r2SCAN gives the (010) surface of Pb4Zr3TiO12 [Cm] (ending in half a plane of Pb2Zr2O2 over O) a shift of the outer Pb atoms toward the vacuum, relative to the slab midplane of -0.50 Å, a shift of the outer Zr atoms toward the vacuum, relative to the slab midplane of -0.11 Å and a shift of the outer O atoms toward the vacuum, relative to the slab midplane of 0.32 Å.
r2SCAN gives the (0001) surface of A-type Y2O3 [P-3m1] (ending in O over Y) a shift of the outer O atoms toward the vacuum, relative to the slab midplane of 0.03 Å.
r2SCAN gives the (110) stannite CZGeS surface [I4̄2m, tetragonal] (top layer half a plane of Cu₂S₂, then ZnGeS₂) a shift of the outer S atoms toward the vacuum, relative to the slab midplane of 0.24 Å and a shift of the outer Cu atoms toward the vacuum, relative to the slab midplane of -0.55 Å.
r2SCAN gives the (110) surface of LaAgIn2 [Cmcm] (ending in La over Ag) a shift of the outer La atoms toward the vacuum, relative to the slab midplane of -0.26 Å.
r2SCAN predicts that the (210) cubic perovskite strontium metasilicate surface (top layer half a plane of SrO, then SiO₂) has a shift of the outer Sr atoms toward the vacuum, relative to the slab midplane of 0.02 Å and a shift of the outer O atoms toward the vacuum, relative to the slab midplane of 0.05 Å.
r2SCAN gives the (100) ErAu surface [Pm3̄m, cubic] (top layer half a plane of Au, then Er) a shift of the outer Au atoms toward the vacuum, relative to the slab midplane of -0.28 Å.
r2SCAN+rVV10 predicts that the (101) surface of Eu4As2O [I4/mmm] (ending in half a plane of EuO over Eu) has a shift of the outer Eu atoms toward the vacuum, relative to the slab midplane of 0.12 Å and a shift of the outer O atoms toward the vacuum, relative to the slab midplane of -0.14 Å.
r2SCAN gives the (100) Gd₂OSe₂ surface [Pnma, orthorhombic] (top layer Se, then Gd) a shift of the outer Se atoms toward the vacuum, relative to the slab midplane of 0.01 Å.
r2SCAN predicts that the (110) surface of CsCl-type LiHg [Pm-3m] (ending in LiHg over LiHg) has a shift of the outer Li atoms toward the vacuum, relative to the slab midplane of 0.06 Å and a shift of the outer Hg atoms toward the vacuum, relative to the slab midplane of -0.13 Å.
r2SCAN+rVV10 predicts that the (210) surface of Rb3BiSe3 [P213] (ending in Bi over Rb) has a shift of the outer Bi atoms toward the vacuum, relative to the slab midplane of 0.32 Å.
r2SCAN predicts that the (011̄2) SrHf₄(AsO₄)₆ surface [R3̄, rhombohedral] (top layer As, then O) has a shift of the outer As atoms toward the vacuum, relative to the slab midplane of -0.09 Å.
r2SCAN predicts that the (103) LaIr₂Ga₂ surface [I4/mmm, tetragonal] (top layer Ir, then Ga) has a shift of the outer Ir atoms toward the vacuum, relative to the slab midplane of -0.40 Å.
r2SCAN predicts that the (10-10) surface of α-quartz GeO2 [P3121] (ending in Ge over O) has a shift of the outer Ge atoms toward the vacuum, relative to the slab midplane of -0.49 Å.
r2SCAN gives the (210) face of yttrium monosilicide (YSi) [Pnma, orthorhombic] (top layer Si, then Y) a shift of the outer Si atoms toward the vacuum, relative to the slab midplane of 0.01 Å.
r2SCAN gives the (010) surface of MgZn2S3 [Cmc21] (ending in MgZn2S3 over MgZn2S3) a shift of the outer S atoms toward the vacuum, relative to the slab midplane of 0.13 Å, a shift of the outer Mg atoms toward the vacuum, relative to the slab midplane of -0.41 Å and a shift of the outer Zn atoms toward the vacuum, relative to the slab midplane of -0.54 Å.
r2SCAN predicts that the (010) Ba₂Ge surface [Pnma, orthorhombic] (top layer Ba₂Ge, then Ba₂Ge) has a shift of the outer Ge atoms toward the vacuum, relative to the slab midplane of -0.30 Å.
r2SCAN predicts that the (010) face of LiZn(CO₃)(OH) [Pmn2₁, orthorhombic] (top layer O, then Zn) has a shift of the outer O atoms toward the vacuum, relative to the slab midplane of -0.01 Å.
r2SCAN gives the (100) AuSn surface [P2₁/m, monoclinic] (top layer Au, then Sn) a shift of the outer Au atoms toward the vacuum, relative to the slab midplane of -0.22 Å.
r2SCAN gives the (101̄) Hf₆C₅O surface [C2/m, monoclinic] (top layer Hf₆C₅O, then Hf₆C₅O) a shift of the outer C atoms toward the vacuum, relative to the slab midplane of -0.01 Å and a shift of the outer O atoms toward the vacuum, relative to the slab midplane of -0.04 Å.
r2SCAN gives the (112̄) BaGe(AsO₄)₂ surface [C2/m, monoclinic] (top layer O, then O, O, O and BaGeAs₂) a shift of the outer O atoms toward the vacuum, relative to the slab midplane of -0.14 Å.
r2SCAN gives the (0001) ScTiN₂ surface [R3̄m, rhombohedral] (top layer half a plane of Sc, then N) a shift of the outer Sc atoms toward the vacuum, relative to the slab midplane of -0.21 Å.
r2SCAN gives the (100) thallium mononitrate-III surface (top layer O, then O and NO₂) a shift of the outer O atoms toward the vacuum, relative to the slab midplane of -0.01 Å.
r2SCAN+U gives the (001) Rh2O3(II)-type diiron trioxide surface (top layer half a plane of O, then O and Fe) a shift of the outer O atoms toward the vacuum, relative to the slab midplane of 0.01 Å.
r2SCAN predicts that the (100) Cu₂(AsO₄)Cl surface [P2₁/m, monoclinic] (top layer half a plane of Cu, then Cl) has a shift of the outer Cu atoms toward the vacuum, relative to the slab midplane of -0.96 Å.
r2SCAN gives the (011̄2) Mo₃N₂ surface [R3̄m, rhombohedral] (top layer N, then Mo) a shift of the outer N atoms toward the vacuum, relative to the slab midplane of -0.20 Å.
r2SCAN predicts that the (001) surface of NdFeSi [P4/nmm] (ending in Nd over Si) has a shift of the outer Nd atoms toward the vacuum, relative to the slab midplane of -0.08 Å.
r2SCAN gives the (011̄1) Ba₃SrNb₂O₉ surface [P3̄m1, trigonal] (top layer half a plane of BaO, then Ba) a shift of the outer Ba atoms toward the vacuum, relative to the slab midplane of -0.33 Å and a shift of the outer O atoms toward the vacuum, relative to the slab midplane of -0.23 Å.
r2SCAN+rVV10 gives the (101̄) C₁₇H₉Cl₂NO₃Pb surface [P1̄, triclinic] (top layer HCl (out of C₂OH₂Cl), then H (out of CH₂), CH (out of CH₂), C₂OH (out of C₂OH₂Cl) and C) a shift of the outer H atoms toward the vacuum, relative to the slab midplane of 0.03 Å and a shift of the outer Cl atoms toward the vacuum, relative to the slab midplane of -0.11 Å.
r2SCAN predicts that the (112) Sr₂Ni₄InSb₃ surface [P4̄m2, tetragonal] (top layer NiSb, then Sr₂Ni₂InSb) has a shift of the outer Ni atoms toward the vacuum, relative to the slab midplane of -0.35 Å and a shift of the outer Sb atoms toward the vacuum, relative to the slab midplane of -0.08 Å.
r2SCAN predicts that the (10-10) surface of Rb2TiSi3O9 [P63/m] (ending in half a plane of O over O) has a shift of the outer O atoms toward the vacuum, relative to the slab midplane of -0.29 Å.
r2SCAN gives the (010) surface of KDy(SO4)2·H2O [P21/c] (ending in OH over OH and O) a shift of the outer O atoms toward the vacuum, relative to the slab midplane of -0.34 Å and a shift of the outer H atoms toward the vacuum, relative to the slab midplane of 0.10 Å.
r2SCAN+rVV10 gives the (011̄) La(H₂PO₂)₃·H₂O surface [P1̄, triclinic] (top layer H, then H, 2 H, P and O) a shift of the outer H atoms toward the vacuum, relative to the slab midplane of -0.03 Å.